First-principles data

Within TM, orthorhombic HfTa₂W₃ in Amm2, no. 38 (in the TiTa₂W₃ lattice) is found to have a DOS within ~0.2 eV of EF of 0.848 states/eV per atom.

Within HSE06 hybrid DFT, chalcopyrite CuAlSe₂ in I-42d, no. 122 (+1.5% strain applied along the [110] axis) (remark: without LO-TO splitting) is found to have a highest-frequency Γ mode without LO–TO splitting of 365 cm^-1.

Within N12, trigonal RbHgInF₆ in P312, no. 149 is found to have a softest optical mode frequency at q = 0 (negative if unstable) of 51.60 cm^-1.

Within MACE-MPA-0 (machine-learned potential), tetragonal CaFe₂Al₃ in P4/mmm, no. 123 (shear strain of +2.25% between the [110] and [001] directions) is found to have a softest optical mode frequency at q = 0 (negative if unstable) of 122.4 cm^-1.